- CH$_{3}$CH(CH$_{3}$)OH adsorbed on the (0001) face of ruthenium with an existing adlayer of 2.5 acac/nm², 1.59 nm² cell, acac: acetylacetonate: rev-vdW-DF2 (remark: this method missed its lab check on clean surfaces; the clean surface's cell may differ in width) change in adsorption energy from the clean surface (positive if weaker) 0.04 eV
- Ir(cyclo[C(CH$_{2}$)CHCHCHCH]) on O-precovered Ir(211) (3.7 O atoms/nm²), in-plane cell area 1.09 nm²: RPBE//rev-vdW-DF2 (remark: the same calculation in rev-vdW-DF2 missed its lab check on clean surfaces; an adsorbate's ring lies on the surface, and has nearly left its metal; it binds differently on the clean surface) change in adsorption energy from the clean surface (positive if weaker) 0.81 eV
- Co(tmeda)Cl2 adsorbed on Si-terminated CoSi2(111) precovered with 6.1 I per nm², 1.49 nm² cell, tmeda: tetramethylethylenediamine: r²SCAN+rVV10//rev-vdW-DF2 (remark: the same calculation in rev-vdW-DF2 missed its lab check on clean surfaces; an adsorbed state may be short-lived; the clean surface was searched harder than the layer; it binds differently on the clean surface) change in adsorption energy from the clean surface (positive if weaker) 2.22 eV
- MoCp2Cl2 adsorbed on Mo(110) precovered with 9.1 NH per nm², in-plane cell area 1.75 nm²: r²SCAN+rVV10//rev-vdW-DF2 (remark: the same calculation in rev-vdW-DF2 missed its lab check on clean surfaces; the layer rearranges into a higher form than its reference, and a lower one may exist; an adsorbed state may be short-lived; it may split as it lands; the layer has a lower arrangement that the search missed; it binds differently on the clean surface) change in adsorption energy from the clean surface (positive if weaker) 1.68 eV
- Si$_{2}$Cl$_{6}$ adsorbed on the CH$_{2}$CHCH$_{2}$-precovered (2.6 nm⁻²), Co/Si-terminated CoSi(100) surface, in-plane cell area 1.17 nm²: RPBE//rev-vdW-DF2 (remark: the same calculation in rev-vdW-DF2 missed its lab check on clean surfaces; it may split as it lands; an adsorbed state may be short-lived) change in adsorption energy from the clean surface (positive if weaker) 0.71 eV
- Rh(CO)$_{2}$ adsorbed on Rh(111) already carrying 2.5 I adatoms per square nanometre, in-plane cell area 1.57 nm²: optB88-vdW//rev-vdW-DF2 (remark: the same calculation in rev-vdW-DF2 missed its lab check on clean surfaces; a ligand is bound by another atom than usual; the clean surface's cell may differ in width) change in adsorption energy from the clean surface (positive if weaker) -0.03 eV